HfTaN (Pm), Pm configuration, 50% heteroatomic pairs by optB88-vdW => near-Fermi-level density of states (DOS, window half-width ≈ 0.4 eV) 0.369 states/eV per atom
SnPtS2Se2, sheet, +1% uniaxial strain in its plane, at right angles to a shortest lattice vector by LDA (remark: doubtful) => VBM depth below vacuum 5.62 eV
In4SbAs3 (P3m1) by SevenNet-l3i5 (machine-learned potential) => atomic volume 31.3 A^3/atom
Al4PAs3 (Pmm2), -0.8% biaxial strain in the (001) plane by r2SCAN => me* 0.30 m0
L12 NbZn3 by SevenNet-l3i5 (machine-learned potential) => modulus of rigidity (Hill average) 42.03 GPa, Young's modulus (Voigt–Reuss–Hill average) 113.7 GPa, c11 163.8 GPa, c12 111.2 GPa, c44 57.52 GPa, Voigt-Reuss-Hill Poisson ratio ν_VRH 0.353
In3ScO6 (R3) by PBEsol (remark: doubtful: it includes the strain energy of another functional's geometry) => E_f -2.10 eV per atom
AuGaCl4 (C2/m) by PET-MAD-S 1.6 (machine-learned potential) (remark: doubtful: it includes the strain energy of another functional's geometry) => E_f -0.80 eV per atom
Cs2LiBiBr6 (P4/mmm) by PBEsol => lowest optical-branch frequency at the BZ center (negative for an imaginary mode) -33.40 1/cm
SnGe2HfO8 (Cmm2) by PET-MAD-S 1.6 (machine-learned potential) => lowest optical-branch frequency at the BZ center (negative for an imaginary mode) 100.3 1/cm
Hf4WSi5 (R-3m), at 6 GPa by PBEsol => relative volume change -3.886 %
InAl2As2Sb (Cm), cell parameters taken from GaAl2As2Sb by PBEsol => computed Eg 0.93 eV
lonsdaleite Si by r2SCAN+rVV10 => relative total energy (Ia-3 phase taken as zero) -159.1 meV/atom